Simulation summary

According to rev-vdW-DF2, an ordered monolayer of the amine C6H7N (R-NH2 → RNH2*, R = phenyl) on clean (100) facet of MgO (molecular coverage 3.79 nm⁻², 2 per periodic cell) (remark: this kind of calculation missed its lab check) has a d_SAM (top uncoated-surface atom to top adsorbate atom, excl. H) of 5.4 Å.
According to rev-vdW-DF2, an ordered monolayer of the phosphonic acid C11H25O4P (R-PO(OH)2 → RPO3H* + H*, R = 11-hydroxyundecyl, H* on a surface anion) on bare wurtzite ZnO(10-10) (2.39 molecules per nm², 2 per cell) (remark: this kind of calculation missed its lab check; protons moved, so the layer isn't quite the equation's product) has a d_SAM (top uncoated-surface atom to top adsorbate atom, excl. H) of 10.1 Å.
According to rev-vdW-DF2, an ordered monolayer of the alkyne C12H5F17 (R-C≡CH → RCC* + ½ H2, R = 1H,1H,2H,2H-perfluorodecyl) on clean Al(111) (molecular coverage 2.9 nm⁻², 1 per periodic cell) (remark: this kind of calculation missed its lab check) has a d_SAM (top uncoated-surface atom to top adsorbate atom, excl. H) of 12.6 Å.
According to rev-vdW-DF2, an ordered monolayer of the carboxylic acid C3H6O2 (R-COOH → RCOO* + ½ H2, R = ethyl) on clean Rh(111) (molecular coverage 4.6 nm⁻², 2 per periodic cell) (remark: this kind of calculation missed its lab check) has a d_SAM (top uncoated-surface atom to top adsorbate atom, excl. H) of 4.3 Å.
At the rev-vdW-DF2 level, an ordered monolayer of the carboxylic acid C12H24O2 (R-COOH → RCOO* + ½ H2, R = undecyl) on clean (110) facet of RuAl (molecular coverage 3.19 nm⁻², 2 per periodic cell) (remark: this kind of calculation missed its lab check; r2SCAN+rVV10's magnetism here may be an artefact) shows a d_SAM (top uncoated-surface atom to top adsorbate atom, excl. H) of 11.0 Å.
At the rev-vdW-DF2 level, an ordered monolayer of the thiol C11H25NS (R-SH → RS* + H*, R = 11-aminoundecyl, H* on a surface anion) on clean (101) facet of anatase-phase TiO2 (molecular coverage 5.17 nm⁻², 2 per periodic cell) (remark: this kind of calculation missed its lab check; protons moved, so the layer isn't quite the equation's product) shows a d_SAM (top uncoated-surface atom to top adsorbate atom, excl. H) of 15.0 Å.
According to rev-vdW-DF2, an ordered monolayer of the alcohol C10H5F17O (R-OH → RO* + ½ H2, R = 1H,1H,2H,2H-perfluorodecyl) on clean Co(0001) (molecular coverage 3.17 nm⁻², 1 per periodic cell) (remark: this kind of calculation missed its lab check) has a d_SAM (top uncoated-surface atom to top adsorbate atom, excl. H) of 12.1 Å.
According to rev-vdW-DF2, an ordered monolayer of the thiol C18H38S (R-SH → RS* + H*, R = octadecyl, H* on a surface anion) on bare tetragonal SrTiO3(001), TiO2-ended (4.95 molecules per nm², 3 per cell) (remark: this kind of calculation missed its lab check; protons moved, so the layer isn't quite the equation's product) has a d_SAM (top uncoated-surface atom to top adsorbate atom, excl. H) of 22.1 Å.
At the rev-vdW-DF2 level, an ordered monolayer of the carboxylic acid C12H24O2 (R-COOH → RCOO* + ½ H2, R = undecyl) on clean Ni(111) (molecular coverage 5.5 nm⁻², 2 per periodic cell) (remark: this kind of calculation missed its lab check) shows a d_SAM (top uncoated-surface atom to top adsorbate atom, excl. H) of 15.6 Å.
At the rev-vdW-DF2 level, an ordered monolayer of the amine C8H19N (R-NH2 → RNH2*, R = octyl) on clean (110) facet of RuO2 (molecular coverage 2.55 nm⁻², 1 per periodic cell) (remark: this kind of calculation missed its lab check; r2SCAN+rVV10's magnetism here may be an artefact; without spin, though the layer may be magnetic) shows a d_SAM (top uncoated-surface atom to top adsorbate atom, excl. H) of 5.3 Å.
According to rev-vdW-DF2, an ordered monolayer of the phosphonic acid C2H7O3P (R-PO(OH)2 → RPO3H* + ½ H2, R = ethyl) on bare Ta(110) (3.72 molecules per nm², 2 per cell) (remark: this kind of calculation missed its lab check) has a d_SAM (top uncoated-surface atom to top adsorbate atom, excl. H) of 5.0 Å.